Relaxed structures from a DFT study of Ga on Al's site next to La on Al's site in Al2O3 (R-3c)

They can include metastable forms and reference structures, such as a clean host or a free molecule. Learned potentials proposed many of the starting structures, and made any amorphous part.

A periodic cell (Al74GaLaO114, charge +1, net moment 1 μB), relaxed in DD-r2SCAN (32.2% exact exchange):
190
Lattice="4.7188 10.8976 -4.2966 7.0782 -9.5354 -4.2966 -11.797 -1.3622 -4.2966" pbc="T T T"
O -0.72 -1.467 -11.822
O 1.633 0.116 -11.823
O -0.912 1.365 -11.829
Al -0.003 0.005 -10.985
Al 0 -2.721 -10.502
Al -2.351 1.367 -10.497
Al 2.349 1.37 -10.501
O -3.807 -4.078 -9.657
O 0.891 -4.08 -9.659
O -1.636 -2.833 -9.665
O 3.083 -2.835 -9.668
O -4.005 -1.252 -9.669
O 0.719 -1.257 -9.683
O 5.437 -1.244 -9.67
O -1.457 -0.023 -9.693
O 3.274 0.005 -9.679
O -3.995 1.247 -9.668
O 0.712 1.246 -9.678
O 5.447 1.248 -9.679
O -1.634 2.839 -9.667
O 3.107 2.833 -9.693
O -3.801 4.085 -9.667
O 0.922 4.075 -9.671
O -1.645 5.35 -9.685
O -1.633 -5.328 -9.648
Al 2.355 -1.359 -8.875
Al -4.724 -5.439 -8.823
Al -0.007 -5.449 -8.822
Al -2.366 -1.371 -8.838
Al 7.081 -1.3 -8.837
Al -4.712 2.726 -8.833
Al -0.002 2.721 -8.766
Al 4.73 2.72 -8.842
Al -2.354 6.807 -8.829
Al 2.316 -4.09 -8.362
Al -4.712 0.009 -8.361
Al -0.019 -0.015 -8.383
Al 4.734 -0.017 -8.384
Al 9.447 0.009 -8.351
Al -2.347 4.093 -8.357
Al 2.373 4.082 -8.371
Al -4.72 -8.166 -8.333
Al -2.367 -4.092 -8.346
Al -4.72 8.17 -8.333
O 1.646 -0.155 -7.567
O -0.791 1.419 -7.581
O 1.532 2.663 -7.597
O -0.712 4.049 -7.567
O -0.92 -9.534 -7.532
O -3.082 -8.283 -7.532
O -5.446 -6.7 -7.524
O -0.733 -6.709 -7.528
O -3.28 -5.455 -7.52
O 1.429 -5.456 -7.513
O -5.448 -4.199 -7.527
O -0.737 -4.212 -7.511
O 3.976 -4.193 -7.515
O -3.08 -2.622 -7.517
O 1.608 -2.641 -7.53
O 6.355 -2.593 -7.512
O -5.608 -1.369 -7.506
O -0.916 -1.378 -7.519
O 3.808 -1.385 -7.538
O 8.528 -1.339 -7.508
O -3.094 -0.135 -7.527
O 6.357 -0.102 -7.524
O -5.451 1.472 -7.527
O 4.047 1.459 -7.544
O 8.721 1.478 -7.524
O -3.304 2.724 -7.543
O 6.171 2.725 -7.512
O -5.439 3.979 -7.508
O 4.005 3.974 -7.516
O 8.721 3.977 -7.519
O -7.791 5.57 -7.51
O -3.082 5.561 -7.514
O 1.656 5.583 -7.543
O -5.627 6.811 -7.505
O -0.92 6.837 -7.529
O -3.084 8.066 -7.519
Al 2.439 1.317 -6.807
Al -7.074 -6.815 -6.674
Al -2.365 -6.814 -6.681
Al 2.334 -6.814 -6.661
Al -0.034 -2.758 -6.681
Al -4.706 -2.744 -6.679
Al 4.726 -2.73 -6.682
Al 9.452 -2.686 -6.663
Al -2.425 1.345 -6.737
Al -7.054 1.383 -6.658
Al 7.088 1.365 -6.687
Al -4.721 5.452 -6.68
Al 0.017 5.509 -6.73
Al 4.729 5.45 -6.678
Al -2.362 9.541 -6.694
Al 2.314 -1.472 -6.279
Al 2.359 -9.522 -6.208
Al -4.719 -5.466 -6.198
Al -0.008 -5.467 -6.204
Al 4.679 -5.454 -6.193
Al -7.068 -1.382 -6.169
Al -2.357 -1.365 -6.212
Al 7.089 -1.361 -6.212
Al -4.722 2.72 -6.199
Al 4.73 2.736 -6.207
Al -9.449 2.776 -6.181
Al -2.356 6.812 -6.21
Al 2.361 6.837 -6.205
Al 7.089 6.796 -6.2
La 0.057 2.651 -5.652
O 3.246 -0.027 -5.561
O 3.078 -8.061 -5.361
O 0.913 -6.818 -5.367
O 5.627 -6.807 -5.387
O -1.636 -5.564 -5.375
O 3.069 -5.561 -5.353
O 7.787 -5.552 -5.374
O -8.704 -3.982 -5.367
O -3.999 -3.984 -5.374
O 0.717 -4.016 -5.361
O 5.443 -3.989 -5.391
O -6.16 -2.73 -5.371
O -1.452 -2.733 -5.368
O 3.271 -2.749 -5.38
O 0.728 -1.574 -5.363
O -8.711 -1.475 -5.369
O -3.991 -1.486 -5.369
O 5.447 -1.481 -5.37
O -6.385 0.103 -5.36
O -1.593 0.132 -5.383
O -3.901 1.278 -5.397
O -8.554 1.358 -5.416
O 5.629 1.356 -5.366
O -6.368 2.61 -5.368
O -2.054 2.627 -5.36
O 3.062 2.626 -5.389
O -4.058 4.222 -5.358
O 5.447 4.199 -5.363
O 0.943 4.564 -5.353
O -1.428 5.44 -5.377
O 3.339 5.511 -5.361
O 5.471 6.712 -5.357
O 0.712 6.838 -5.394
O 3.09 8.304 -5.369
O 0.927 9.575 -5.369
O 1.319 0.853 -5.326
Al 4.712 -8.17 -4.529
Al -2.364 -4.095 -4.538
Al 2.356 -4.103 -4.522
Al 0.007 -0.17 -4.478
Al -9.437 0 -4.526
Al -4.757 -0.035 -4.534
Al 4.824 -0.027 -4.48
Al -2.452 4.152 -4.506
Al 2.476 4.192 -4.512
Al 4.72 8.17 -4.521
Al 0.007 -2.791 -4.053
Al -4.707 -2.722 -4.062
Al 4.712 -2.742 -4.058
Al -2.455 1.363 -4.066
Al 0.045 5.546 -4.062
Al 4.762 5.482 -4.053
Al 2.363 -6.815 -4.045
Al -7.081 1.363 -4.047
Ga 2.383 1.384 -3.836
O -0.679 1.302 -3.352
O 1.548 2.918 -3.281
O -0.891 4.07 -3.317
O 1.641 -5.348 -3.21
O -0.909 -4.095 -3.215
O 3.807 -4.093 -3.224
O 1.642 -2.856 -3.213
O -3.071 -2.821 -3.233
O -5.443 -1.255 -3.228
O -0.719 -1.281 -3.209
O 3.997 -1.247 -3.231
O -3.276 -0.004 -3.223
O -5.451 1.247 -3.213
O 4.074 1.233 -3.219
O -3.115 2.842 -3.171
O 3.813 4.094 -3.22
O 1.667 5.389 -3.173
O 1.435 -0.081 -3.126
Al -2.366 -1.359 -2.38
Al 2.38 -1.417 -2.344
Al -0.044 2.746 -2.34
Al 0.023 -0.031 -1.86
O -1.622 -0.085 -1.097
O 0.722 1.482 -1.099
O 0.923 -1.382 -1.039

A periodic cell (Al74GaLaO114), relaxed in DD-r2SCAN (32.2% exact exchange):
190
Lattice="4.7188 10.8976 -4.2966 7.0782 -9.5354 -4.2966 -11.797 -1.3622 -4.2966" pbc="T T T"
O -0.714 -1.453 -11.829
O 1.638 0.096 -11.812
O -0.933 1.357 -11.816
Al -0.007 0.008 -10.975
Al 0.005 -2.703 -10.498
Al 2.385 1.344 -10.489
Al -2.366 1.377 -10.507
La -2.364 -6.806 -9.943
O -1.389 -4.937 -9.654
O -3.787 -4.101 -9.68
O 0.979 -4.036 -9.653
O 3.108 -2.82 -9.657
O -1.651 -2.682 -9.698
O 5.444 -1.254 -9.665
O -4.003 -1.242 -9.672
O 0.73 -1.231 -9.668
O -1.435 0.042 -9.667
O 3.276 -0.01 -9.653
O 5.44 1.245 -9.661
O -3.993 1.25 -9.675
O 0.737 1.274 -9.695
O -1.644 2.839 -9.662
O 3.079 2.839 -9.692
O -3.81 4.084 -9.663
O 0.917 4.087 -9.691
O -1.65 5.341 -9.649
Al -4.832 -5.379 -8.799
Al 0.114 -5.387 -8.799
Al 2.363 -1.357 -8.824
Al 7.077 -1.355 -8.839
Al -2.363 -1.294 -8.837
Al -4.714 2.719 -8.838
Al -0.003 2.726 -8.835
Al 4.716 2.721 -8.835
Al -2.359 6.805 -8.821
Al -4.831 -8.173 -8.356
Al 2.391 -4.053 -8.352
Al -2.304 -3.988 -8.361
Al -4.714 -0.012 -8.367
Al 0.011 0.011 -8.353
Al 9.445 0.008 -8.367
Al 4.715 0.003 -8.344
Al -2.358 4.087 -8.345
Al 2.358 4.086 -8.349
Al -4.712 8.127 -8.348
O -3.077 -8.24 -7.63
O -0.764 -6.719 -7.63
O -3.239 -5.476 -7.629
O -0.904 -9.578 -7.465
O -5.486 -6.69 -7.46
O 1.456 -5.439 -7.515
O -5.457 -4.193 -7.513
O -0.692 -4.166 -7.463
O 3.987 -4.188 -7.51
O -3.075 -2.597 -7.518
O 1.643 -2.6 -7.512
O 6.351 -2.608 -7.517
O -5.609 -1.389 -7.535
O 3.808 -1.361 -7.515
O -0.905 -1.343 -7.51
O 8.512 -1.326 -7.534
O -3.08 -0.102 -7.525
O 1.642 -0.103 -7.528
O 6.349 -0.106 -7.519
O -5.4 1.467 -7.533
O -0.723 1.481 -7.536
O 3.99 1.48 -7.529
O 8.705 1.471 -7.525
O -3.266 2.728 -7.518
O 1.443 2.727 -7.537
O 6.156 2.726 -7.529
O -5.435 3.977 -7.515
O -0.718 3.981 -7.526
O 3.996 3.981 -7.54
O 8.694 3.975 -7.511
O -7.778 5.592 -7.547
O -3.08 5.554 -7.509
O 1.637 5.557 -7.534
O -5.625 6.81 -7.508
O -0.911 6.804 -7.525
O -3.076 8.048 -7.513
Al -7.112 -6.811 -6.66
Al -2.36 -6.81 -6.67
Al 2.353 -6.82 -6.679
Al -4.705 -2.728 -6.679
Al 0.015 -2.697 -6.661
Al 4.712 -2.716 -6.679
Al 9.459 -2.643 -6.737
Al -7.006 1.317 -6.724
Al -2.35 1.367 -6.688
Al 2.356 1.371 -6.673
Al 7.068 1.367 -6.687
Al 0.006 5.449 -6.682
Al 4.712 5.445 -6.683
Al -4.71 5.451 -6.676
Al -2.345 9.507 -6.661
Al 2.348 -9.547 -6.21
Al -4.75 -5.465 -6.192
Al 4.69 -5.45 -6.202
Al 0.001 -5.416 -6.192
Al -7.053 -1.379 -6.198
Al -2.346 -1.365 -6.212
Al 2.359 -1.353 -6.209
Al 7.079 -1.359 -6.214
Al -4.708 2.726 -6.212
Al 0.005 2.735 -6.209
Al 4.711 2.733 -6.21
Al -2.35 6.806 -6.203
Al 2.358 6.801 -6.205
Al 7.065 6.798 -6.203
O 3.039 -8.075 -5.368
O 5.503 -6.899 -5.403
O 0.886 -6.809 -5.397
O -1.64 -5.563 -5.394
O 3.057 -5.562 -5.37
O -8.718 -4.01 -5.359
O -3.985 -4.002 -5.396
O 0.729 -3.968 -5.353
O 5.362 -3.944 -5.356
O -6.15 -2.744 -5.369
O -1.441 -2.721 -5.365
O 3.246 -2.709 -5.359
O -8.704 -1.556 -5.36
O -3.964 -1.504 -5.367
O 0.723 -1.47 -5.367
O 5.446 -1.475 -5.37
O -6.213 0.047 -5.393
O -1.646 0.109 -5.379
O 3.105 0.097 -5.4
O -8.302 0.95 -5.362
O 0.878 1.332 -5.424
O -3.793 1.365 -5.373
O 5.633 1.368 -5.378
O -6.374 2.606 -5.384
O -1.634 2.616 -5.377
O 3.071 2.642 -5.404
O -3.994 4.197 -5.368
O 0.721 4.213 -5.382
O 5.466 4.2 -5.399
O 3.282 5.448 -5.379
O -1.449 5.452 -5.374
O 0.707 6.722 -5.401
O 5.442 6.699 -5.373
O 3.077 8.279 -5.375
O 0.913 9.539 -5.378
O 7.326 -5.545 -5.35
Al 4.659 -8.21 -4.539
Al -2.357 -4.086 -4.537
Al 2.352 -4.085 -4.525
Al -9.442 -0.13 -4.504
Al -4.655 -0.031 -4.537
Al -0.016 -0.007 -4.546
Al 4.731 -0.005 -4.546
Al -2.36 4.089 -4.539
Al 2.356 4.104 -4.47
Al 4.715 8.169 -4.537
Al 2.345 -6.807 -4.058
Al -4.717 -2.738 -4.057
Al 4.671 -2.712 -4.056
Al -7.021 1.263 -4.062
Al -2.372 1.367 -4.071
Al 4.728 5.438 -4.07
Al 0.001 5.462 -4.069
Al -0.003 -2.727 -4.047
Ga 2.351 1.365 -4.01
O 1.51 2.849 -3.281
O 3.884 4.028 -3.295
O 1.644 5.449 -3.297
O 1.627 -5.341 -3.227
O -0.917 -4.093 -3.229
O 3.787 -4.087 -3.214
O -3.082 -2.845 -3.232
O 1.628 -2.843 -3.21
O -5.43 -1.269 -3.212
O -0.737 -1.263 -3.223
O 3.99 -1.258 -3.215
O 1.414 -0.054 -3.201
O -3.268 -0.005 -3.227
O -5.429 1.239 -3.22
O -0.747 1.226 -3.238
O 4.074 1.213 -3.235
O -3.107 2.834 -3.237
O -0.963 4.095 -3.248
Al -2.366 -1.375 -2.39
Al 2.36 -1.39 -2.369
Al -0.103 2.709 -2.427
Al -0.01 -0.012 -1.911
O 0.909 -1.37 -1.063
O -1.644 -0.122 -1.076
O 0.726 1.494 -1.091

A periodic cell (Al74GaLaO114, charge -2), relaxed in DD-r2SCAN (32.2% exact exchange):
190
Lattice="4.7188 10.8976 -4.2966 7.0782 -9.5354 -4.2966 -11.797 -1.3622 -4.2966" pbc="T T T"
O -0.723 -1.459 -11.814
O 1.63 0.121 -11.834
O -0.909 1.37 -11.83
Al 0.001 0.01 -10.972
Al 0.021 -2.708 -10.5
Al -2.341 1.371 -10.493
Al 2.347 1.365 -10.517
O 0.894 -4.079 -9.658
O -1.618 -2.812 -9.657
O 3.082 -2.84 -9.683
O 0.73 -1.256 -9.686
O -3.982 -1.242 -9.678
O 5.435 -1.235 -9.681
O -1.447 -0.017 -9.695
O 3.281 0 -9.706
O 0.715 1.247 -9.684
O -3.977 1.257 -9.671
O 5.442 1.254 -9.683
O -1.629 2.845 -9.666
O 3.105 2.83 -9.709
O -3.799 4.08 -9.665
O 0.918 4.068 -9.667
O -1.649 5.351 -9.68
O -1.633 -5.31 -9.645
O -3.802 -4.049 -9.627
Al 2.374 -1.369 -8.854
Al -0.009 -5.453 -8.828
Al -4.729 -5.424 -8.81
Al -2.353 -1.35 -8.827
Al 7.068 -1.285 -8.827
Al -4.709 2.717 -8.83
Al 4.719 2.717 -8.838
Al -2.363 6.811 -8.834
Al 0.007 2.712 -8.72
Al 2.316 -4.082 -8.355
Al -4.731 -0.014 -8.354
Al 4.71 -0.008 -8.367
Al 9.449 0.027 -8.357
Al -2.339 4.09 -8.351
Al 2.364 4.055 -8.353
Al -4.732 8.178 -8.352
Al -4.718 -8.157 -8.343
Al -2.359 -4.093 -8.341
Al 0.022 0 -8.345
O 3.832 -1.416 -7.584
O 1.703 -0.177 -7.621
O -0.808 1.425 -7.596
O 4.033 1.473 -7.553
O 1.524 2.651 -7.594
O 4.027 3.998 -7.563
O -0.718 4.055 -7.56
O 1.652 5.581 -7.552
O -0.927 -9.536 -7.547
O -3.083 -8.284 -7.539
O -5.449 -6.704 -7.506
O -0.733 -6.709 -7.531
O 1.428 -5.46 -7.52
O -3.276 -5.449 -7.505
O -5.447 -4.219 -7.516
O -0.726 -4.212 -7.516
O 3.958 -4.187 -7.514
O -3.057 -2.626 -7.51
O 1.626 -2.643 -7.524
O 6.36 -2.58 -7.511
O -5.538 -1.44 -7.54
O -0.904 -1.371 -7.514
O 8.526 -1.287 -7.494
O -3.095 -0.132 -7.528
O 6.35 -0.09 -7.526
O -5.421 1.491 -7.526
O 8.723 1.493 -7.529
O -3.294 2.732 -7.537
O 6.178 2.727 -7.526
O -5.438 3.987 -7.513
O 8.725 3.981 -7.522
O -7.769 5.592 -7.503
O -3.084 5.561 -7.519
O -5.618 6.814 -7.499
O -0.929 6.833 -7.534
O -3.089 8.066 -7.533
Al -7.073 -6.816 -6.669
Al -2.368 -6.821 -6.677
Al 2.33 -6.812 -6.665
Al -4.692 -2.762 -6.686
Al -0.004 -2.76 -6.68
Al 4.721 -2.717 -6.684
Al 9.47 -2.613 -6.652
Al -2.401 1.347 -6.725
Al -7.062 1.375 -6.686
Al 7.088 1.376 -6.681
Al 4.725 5.445 -6.682
Al -4.717 5.452 -6.679
Al 0.01 5.503 -6.72
Al -2.371 9.542 -6.694
Al 2.438 1.273 -6.647
Al 2.345 -9.513 -6.209
Al -4.722 -5.479 -6.191
Al -0.015 -5.477 -6.207
Al 4.687 -5.448 -6.209
Al -7.037 -1.372 -6.225
Al -2.359 -1.374 -6.205
Al 2.354 -1.371 -6.218
Al 7.085 -1.35 -6.199
Al -4.718 2.716 -6.203
Al 4.711 2.733 -6.221
Al -9.493 2.825 -6.227
Al -2.355 6.817 -6.212
Al 2.348 6.826 -6.195
Al 7.086 6.776 -6.207
O 1.003 0.766 -5.597
La 0.104 2.657 -5.557
O 3.264 0.008 -5.514
O 3.055 2.728 -5.504
O 3.081 -8.06 -5.36
O 0.916 -6.826 -5.38
O 5.625 -6.799 -5.384
O -1.642 -5.573 -5.383
O 3.072 -5.562 -5.357
O 0.713 -4.054 -5.357
O -8.714 -3.998 -5.369
O -4.005 -3.994 -5.375
O 5.442 -3.988 -5.385
O -1.465 -2.763 -5.386
O -6.16 -2.733 -5.373
O 3.274 -2.748 -5.375
O 0.715 -1.647 -5.372
O -8.719 -1.484 -5.401
O -3.993 -1.495 -5.359
O 5.469 -1.501 -5.368
O -1.659 0.114 -5.373
O -3.912 1.286 -5.388
O -8.55 1.388 -5.419
O 5.669 1.373 -5.394
O -6.364 2.616 -5.375
O -2.049 2.627 -5.351
O -4.059 4.223 -5.36
O 5.455 4.198 -5.372
O 0.952 4.633 -5.372
O -1.438 5.454 -5.378
O 3.347 5.518 -5.363
O 5.471 6.709 -5.354
O 0.696 6.879 -5.405
O 3.074 8.298 -5.357
O 0.914 9.587 -5.368
O 7.775 -5.525 -5.317
O -6.371 0.1 -5.325
Al -9.44 0.006 -4.582
Al 4.749 -0.003 -4.561
Al 4.722 -8.165 -4.533
Al -2.367 -4.107 -4.536
Al 2.354 -4.104 -4.529
Al 0.003 -0.194 -4.531
Al -4.756 -0.035 -4.528
Al -2.449 4.157 -4.509
Al 2.471 4.163 -4.523
Al 4.713 8.167 -4.514
Al 2.364 -6.821 -4.052
Al -4.721 -2.726 -4.068
Al 4.713 -2.729 -4.065
Al -7.088 1.358 -4.068
Al -2.454 1.359 -4.066
Al 4.754 5.481 -4.058
Al -0.005 -2.788 -4.05
Al 0.079 5.559 -4.042
Ga 2.361 1.298 -3.64
O -0.847 -1.325 -3.255
O -0.711 1.299 -3.326
O 1.396 3.315 -3.265
O -0.964 4.108 -3.291
O 1.647 -5.374 -3.207
O -0.917 -4.1 -3.214
O 3.815 -4.103 -3.226
O 1.637 -2.928 -3.206
O -3.099 -2.838 -3.233
O -5.448 -1.26 -3.222
O 4 -1.274 -3.219
O 1.255 -0.393 -3.189
O -3.306 0.002 -3.215
O 4.33 1.217 -3.215
O -5.464 1.253 -3.205
O -3.132 2.837 -3.171
O 3.821 4.119 -3.227
O 1.689 5.569 -3.186
Al 2.369 -1.455 -2.37
Al -2.408 -1.373 -2.387
Al -0.024 2.766 -2.357
Al 0.004 -0.063 -1.913
O -1.632 -0.092 -1.096
O 0.706 1.476 -1.114
O 0.902 -1.396 -1.007

A periodic cell (Al74GaLaO114, charge +1, net moment 1 μB), relaxed in r2SCAN:
190
Lattice="4.7594 10.9914 -4.332 7.1392 -9.6175 -4.332 -11.8986 -1.3739 -4.332" pbc="T T T"
O -0.724 -1.481 -11.916
O 1.649 0.115 -11.921
O -0.918 1.375 -11.925
Al 0 0.004 -11.076
Al 0.002 -2.742 -10.583
Al -2.371 1.377 -10.582
Al 2.374 1.377 -10.587
O -4.036 -1.263 -9.752
O 0.729 -1.267 -9.755
O 5.488 -1.255 -9.751
O -1.465 -0.021 -9.77
O 3.306 0.003 -9.757
O 0.722 1.254 -9.757
O 5.496 1.259 -9.759
O 3.135 2.858 -9.774
O -1.653 5.393 -9.758
O -1.644 -5.374 -9.727
O -3.835 -4.117 -9.737
O 0.901 -4.111 -9.734
O -1.649 -2.857 -9.743
O 3.109 -2.858 -9.745
O -4.028 1.258 -9.749
O -1.646 2.864 -9.746
O -3.834 4.118 -9.746
O 0.93 4.109 -9.748
Al -4.761 -5.491 -8.901
Al -0.004 -5.494 -8.894
Al -2.386 -1.38 -8.913
Al 2.382 -1.373 -8.929
Al 7.143 -1.312 -8.909
Al -4.756 2.744 -8.908
Al 0.005 2.738 -8.853
Al 4.773 2.742 -8.919
Al -2.375 6.87 -8.906
Al -4.757 -8.24 -8.404
Al -2.382 -4.126 -8.41
Al 2.337 -4.115 -8.42
Al -4.765 0 -8.43
Al -0.01 -0.018 -8.444
Al 4.776 -0.017 -8.446
Al 9.53 0.007 -8.415
Al -2.38 4.128 -8.429
Al 2.395 4.113 -8.437
Al -4.76 8.24 -8.404
O 1.548 2.678 -7.66
O -0.926 -9.617 -7.594
O -3.107 -8.356 -7.594
O -5.488 -6.761 -7.586
O -0.735 -6.763 -7.587
O -3.304 -5.504 -7.582
O 1.444 -5.498 -7.572
O -5.491 -4.242 -7.586
O -0.737 -4.241 -7.569
O 4.015 -4.227 -7.574
O 1.639 -2.651 -7.576
O -3.107 -2.644 -7.579
O 6.412 -2.615 -7.573
O -5.665 -1.388 -7.582
O -0.923 -1.384 -7.578
O 3.85 -1.397 -7.603
O 8.604 -1.356 -7.571
O 1.669 -0.151 -7.622
O -3.127 -0.137 -7.592
O 6.416 -0.105 -7.586
O -0.805 1.438 -7.648
O -5.496 1.486 -7.588
O 4.086 1.475 -7.608
O 8.799 1.49 -7.586
O -3.331 2.749 -7.604
O 6.227 2.75 -7.577
O -5.486 4.014 -7.57
O 4.04 4.008 -7.578
O 8.799 4.01 -7.582
O -0.714 4.09 -7.631
O -7.858 5.616 -7.571
O -3.108 5.609 -7.575
O 1.668 5.628 -7.601
O -5.676 6.87 -7.567
O -0.93 6.9 -7.594
O -3.11 8.135 -7.581
Al 2.478 1.308 -6.834
Al -2.452 1.351 -6.795
Al 0.015 5.579 -6.783
Al -7.132 -6.876 -6.735
Al -2.381 -6.876 -6.74
Al 2.353 -6.87 -6.717
Al -4.753 -2.765 -6.743
Al -0.016 -2.769 -6.735
Al 4.768 -2.75 -6.734
Al 9.536 -2.715 -6.718
Al -7.117 1.388 -6.716
Al 7.15 1.377 -6.744
Al -4.762 5.502 -6.733
Al 4.77 5.494 -6.734
Al -2.381 9.623 -6.75
Al 2.379 -9.603 -6.257
Al -0.007 -5.508 -6.251
Al -2.382 -1.383 -6.264
Al 2.371 -1.436 -6.285
Al 7.153 -1.373 -6.258
Al 4.773 2.755 -6.263
Al -2.382 6.875 -6.259
Al 2.389 6.896 -6.256
Al -4.755 -5.511 -6.249
Al 4.724 -5.505 -6.238
Al -7.129 -1.391 -6.238
Al -9.523 2.792 -6.227
Al -4.768 2.75 -6.25
Al 7.149 6.854 -6.248
La 0.054 2.692 -5.726
O 3.235 0.023 -5.524
O -8.622 1.372 -5.452
O 3.106 -8.13 -5.405
O 0.922 -6.874 -5.412
O 5.681 -6.869 -5.433
O -1.649 -5.612 -5.417
O 3.098 -5.608 -5.395
O 7.86 -5.606 -5.424
O -8.781 -4.019 -5.41
O -4.032 -4.018 -5.419
O 0.726 -4.046 -5.401
O 5.496 -4.029 -5.435
O -6.213 -2.752 -5.419
O -1.462 -2.755 -5.411
O 3.309 -2.77 -5.415
O 0.735 -1.576 -5.4
O -8.787 -1.49 -5.418
O -4.029 -1.496 -5.416
O 5.506 -1.507 -5.413
O -6.435 0.104 -5.404
O -1.634 0.132 -5.428
O 1.186 0.895 -5.413
O -3.931 1.302 -5.439
O 5.682 1.372 -5.416
O -6.422 2.635 -5.411
O 3.073 2.647 -5.446
O -2.067 2.661 -5.404
O 5.49 4.232 -5.407
O -4.094 4.262 -5.4
O 0.933 4.612 -5.391
O -1.442 5.492 -5.421
O 3.357 5.546 -5.404
O 5.512 6.765 -5.401
O 0.722 6.892 -5.441
O 3.117 8.373 -5.41
O 0.935 9.655 -5.413
Al 4.756 -8.242 -4.569
Al -2.384 -4.129 -4.579
Al 2.38 -4.135 -4.561
Al -9.515 -0.003 -4.571
Al -4.797 -0.033 -4.573
Al 4.825 -0.031 -4.563
Al 4.762 8.24 -4.559
Al -0.034 -0.171 -4.515
Al -2.476 4.195 -4.541
Al 2.493 4.208 -4.536
Al 2.385 -6.873 -4.077
Al 0.01 -2.814 -4.083
Al 4.757 -2.764 -4.086
Al -4.749 -2.741 -4.1
Al -7.141 1.375 -4.079
Al -2.477 1.38 -4.089
Al 4.8 5.526 -4.083
Al 0.035 5.591 -4.077
Ga 2.43 1.34 -3.95
O -0.703 1.308 -3.372
O -3.099 -2.847 -3.26
O -5.488 -1.265 -3.255
O 4.033 -1.266 -3.251
O 1.573 2.913 -3.332
O -0.896 4.103 -3.344
O 1.656 -5.395 -3.235
O -0.917 -4.132 -3.239
O 3.844 -4.13 -3.247
O 1.657 -2.883 -3.237
O -0.735 -1.296 -3.233
O 1.436 -0.085 -3.178
O -3.308 -0.003 -3.248
O -5.497 1.261 -3.239
O 4.116 1.25 -3.236
O -3.143 2.871 -3.196
O 3.847 4.128 -3.245
O 1.679 5.425 -3.198
Al -2.391 -1.372 -2.398
Al 2.401 -1.424 -2.374
Al -0.03 2.759 -2.373
Al 0.024 -0.031 -1.878
O 0.93 -1.394 -1.053
O -1.636 -0.089 -1.104
O 0.73 1.49 -1.11
